At the PBEsol on HSE06 geometries level, a substitutional gallium impurity at the zirconium site (Ga_Zr) in monoclinic zirconia in P2_1/c (charge +2, spin 3/2, about C1 symmetry, nucleus: Zr with 7 O at 2.02 to 2.29 Å, 2.29 Å from the atom with the most spin) (remark: a lower, rearranged state exists) shows a ⁹¹Zr quadrupole coupling constant C_Q of -44.1 MHz and a ∫(ρ↑ − ρ↓) dV over the atom's Voronoi cell of -0.020 electrons.